reaction SiBr₄(g) + SiHCl₃(g) → SiBr₃SiCl₃(g) + HBr(g) by ωB97X-D3(BJ) => Si-Si distance (new bond in the first product) 2.30 Å, Si-Si Mayer bond order (new bond in the first product) 0.90, partial charge on the reaction-site silicon of the first product (Hirshfeld) 0.18 e, interatomic distance R(H-Br) of the newly created bond in the second product 1.42 Å, H–Br Mayer bond order in the second product (new bond) 0.99
third transition state in the aqueous cleavage of the Si-Si bond of Si(OH)F-Si on an edge of a ten-atom cage cut from silicon and capped with H, as on a (100) face (a cluster model of silicon) by F⁻ with NH4⁺, 3 further explicit waters, etchant at 1 mol/L, its parts already together, associative path; at this point: H transfer by B3LYP-D4/C-PCM => Si–Si(leaving group) distance 4.111 Å, abs(ν_imag) 665 1/cm
second transition state in the aqueous cleavage of the Si-Si bond of SiHF2-SiH3 (a cluster model of silicon) by OH⁻ with N(CH3)4⁺, 3 further explicit waters, etchant at 1 mol/L, its parts already together, associative path; at this point: Si-Si breaks and H transfer by B3LYP-D4/C-PCM => Si–Si(leaving group) distance 3.292 Å, abs(ν_imag) 126 1/cm